{"formula": "ordered Si0.5Ge0.5", "sg": "C2/c, #15", "xc": "PET-OMAD-S (machine-learned potential)", "E_form [eV/atom]": 0.12}
{"formula": "C49-TiSi2", "experimental value": "TiSi2 (Fddd): formation enthalpy = -42.9 kcal/mol (298 K)", "xc": "SevenNet-l3i5 (machine-learned potential)", "E_form [eV/atom]": -0.58}
{"formula": "W2Co3Mo3", "sg": "C2, #5", "xc": "MACE-MPA-0 (machine-learned potential)", "E_form [eV/atom]": 0.19}
{"formula": "CaMg4Hf", "sg": "P-6m2, #187", "xc": "MACE-MPA-0 (machine-learned potential)", "E_form [eV/atom]": 0.10}
{"formula": "La2PtAu", "sg": "Amm2, #38", "xc": "PET-OMat-S (machine-learned potential)", "E_form [eV/atom]": -1.01}
{"formula": "Cd6SeTe5", "sg": "Cm, #8", "xc": "DFT-PBEsol", "E_form [eV/atom]": -0.40}
{"formula": "HfSi2N4", "sg": "R3m, #160", "xc": "DFT-PBEsol", "E_form [eV/atom]": -1.11}
{"formula": "YH3O3", "sg": "P63/m, #176", "experimental value": "formation enthalpy = -1413 kJ/mol (298 K)", "xc": "DFT (LDA)", "E_form [eV/atom]": -2.30}